Q: What does r²SCAN give for monoclinic LiVO8P2 (space group P21/c)?
A: The calculated least direct gap is 2.05 eV.

Task: estimate the r²SCAN result for Ti7V2Sn2C8 (space group R-3m).
Answer: density 5.77 g/cm³, energy above competing phases 59 meV/atom, cohesive energy 6.54 eV/atom and states at Fermi level 0.30 per eV per atom

Task: estimate the the study of doping limits (r²SCAN, against HSE06's band edges) result for BaCa(O2)2 (space group C2/m).
Answer: n-type doping limit below the conduction-band bottom 2.70 eV

Task: estimate the r²SCAN result for CsMnN2 (space group Cmce).
Answer: shear modulus 19 GPa and Young's modulus 49 GPa

Q: What does r²SCAN+U give for orthorhombic Cr7LaCa7SiO32 (space group I222) (remark: the magnetic order is undecided)?
A: The magnetic moment is 0.02 μB/atom.

Q: What does r²SCAN give for the (112) surface of monoclinic V10Mg11O21 (space group Cm) (remark: may be polar)?
A: The surface energy is 1.96 J/m2.

Task: estimate the r²SCAN result for orthorhombic Ta2MnCu3Rb6Se4S8 (space group Fddd).
Answer: shear modulus 10 GPa and Young's modulus 24 GPa

Task: estimate the r²SCAN+U result for the (11-20) surface of rhombohedral HfMnO3 (space group R3c).
Answer: surface energy 1.57 J/m2

Task: estimate the r²SCAN+rVV10 result for trigonal Hf2Pb2Ge11O30 (space group P-31m).
Answer: energy above competing phases 42 meV/atom

Q: What does r²SCAN give for rhombohedral AlScF6 (space group R-3)?
A: The shear modulus is 39 GPa and the Young's modulus is 75 GPa.

Q: What does r²SCAN+rVV10 give for triclinic Bi17GdAs6Te18 (space group P1)?
A: The volume is 33.4 Å³/atom.

Q: What does r²SCAN give for GdYGaHf3N3 (space group C2/m)?
A: The density is 10.44 g/cm³, the cohesive energy is 6.40 eV/atom and the states at Fermi level is 0.299 per eV per atom.

Task: estimate the r²SCAN+U result for Ba6CaNi2W3O18 (space group P-3m1).
Answer: shear modulus 73 GPa and Young's modulus 186 GPa

Task: estimate the r²SCAN result for Zr4N5H (space group I4).
Answer: volume 11.8 Å³/atom

Task: estimate the r²SCAN result for cubic Hf3MgN4 (space group Pm-3m).
Answer: formation energy -1.83 eV/atom

Task: estimate the HSE06 result for hexagonal In2Mg3Cl8 (space group P63mc).
Answer: formation energy -1.65 eV/atom

Q: What does r²SCAN give for tetragonal Hf2AlMgN4 (space group P4/mmm)?
A: The volume is 10.6 Å³/atom.

Task: estimate the G0W0@r²SCAN result for tetragonal ZnF2.
Answer: calculated band gap by G0W0 8.02 eV
Experiment gives it a band gap of 7.0 eV.

Task: estimate the PBEsol result for the (01-15) surface of rhombohedral Re5WSc3 (space group R-3m).
Answer: surface energy 2.98 J/m2

Task: estimate the HSE06 result for orthorhombic Nb12TaRbO33 (space group Pmmm).
Answer: calculated least direct gap 3.43 eV

Q: What does r²SCAN give for the (101) surface of tetragonal ordered ZnSn0.5Si0.5As2 (space group I-4) (remark: may be polar)?
A: The surface energy is 0.84 J/m2.

Task: estimate the HSE06 result for Ho3Pa3Hf2O16 (space group Im-3m) (remark: 4f moments left out).
Answer: magnetic moment 0.00 μB/atom

Task: estimate the r²SCAN result for Sc2NiAs (space group Pmc21).
Answer: magnetic moment 0.00 μB/atom

Task: estimate the r²SCAN+U result for the (001) surface of monoclinic Mo2Ni2CuLaSr2O12 (space group P21) (on: cation) (remark: with the H2O split).
Answer: adsorption energy of H2O on a metal or metalloid ion -1.75 eV and adsorption energy of CO on a metal or metalloid ion less that of H2O 0.31 eV